First-principles data

PBEsol run on Sr3BeN2O (P4/mmm, no. 123) finished: conduction-band effective mass = 0.29 m_0
PBEsol run on Y2ScAlS6 (R3, no. 146) finished: conduction-band effective mass = 1.25 m_0
r2SCAN+SOC run on Cs2GeF4Br2 (I4/mmm, no. 139) finished: conduction-band effective mass = 0.65 m_0
v2-sregTM run on Ca4GeSe5 (I4, no. 79) (remark: doubtful) finished: conduction-band effective mass = 0.42 m_0